compound  space group  system  functional  result  observed
ScGa2Cl4F  P4/mmm, no. 123  -  r2SCAN+rVV10  calculated E_gap 2.9 eV  -
RbN3  C2/m  -  r²SCAN  electronic part of the relative permittivity (εel) 2.45; wavenumber of the lowest optical phonon at the Γ point 110 cm^-1; max. Gamma-point phonon frequency (incl. LO/TO splitting) 2213 cm^-1  -
LiCuAl  P6_3/mmc, no. 194  wavelength: 250, thickness: 10  PBEsol  b* (yellowness/blueness) -5; chroma C* 7; solar absorptivity of a planar surface 25 %; visible light transmittance of a film 10 nm thick 31 %; hyperbolic bandwidth 0.00 eV; reflectance difference between polarizations at 250 nm 2 points  -
Th3N4  R-3m  -  r2SCAN+rVV10  crystal density 10.60 g/cm3; ΔE vs. competing phases -226 meV atom⁻¹; atomisation energy per atom 7.40 eV per atom  density = 10.5 g/cm³ (rhombohedral, theoretical density)
Sr2SiP4  I-42d, no. 122  -  r2SCAN+rVV10  crystal density 3.28 g/cm3; ΔE vs. competing phases 4 meV atom⁻¹; atomisation energy per atom 4.18 eV per atom  -
Li2MgIn2  P4/mbm, no. 127  -  the learned potential PET-MAD, at its own relaxed structure and not DFT's  V0 (MLIP-relaxed structure) 20.80 Å³/atom; MLIP formation energy (MLIP-relaxed structures) -0.228 eV per atom; MLIP energy above competing phases (MLIP-relaxed structures) 85 meV atom⁻¹  -
Cs2Ag2Cl  P4/mmm, no. 123  -  r2SCAN+rVV10  magnetization M 0.0 Bohr magnetons per atom  -
Nb2In7C  R-3m  wavelength: 633, thickness: 10  PBEsol  minimum plasma frequency over polarization directions 4.12 eV; middle principal plasma frequency normalised by the highest 1; reflectivity at 633 nm 81 %; LSPR quality factor −ε′/ε″ (λ = 633 nm) 1.13; lightness in CIE L*a*b* colour space 92; a* (redness/greenness) -1  -
AlSn2TaO6  R3  -  an optimally tuned hybrid (PBE-based)  tuned SR EXX fraction 45.4 %; spread Ω of the Wannier function used in the optimal tuning 1.97 Å²  -
BaSr4CaO6  P3m1, no. 156  -  HSE06  V/N 17 Å³/atom  -
SrSbF5  Pbcm  -  r2SCAN+rVV10  crystal density 4.79 g/cm3; ΔE vs. competing phases -38 meV atom⁻¹; atomisation energy per atom 4.62 eV per atom  -
CaZrN2  R-3m, no. 166  -  r²SCAN  crystal density 4.98 g/cm3; atomisation energy per atom 6.10 eV per atom  -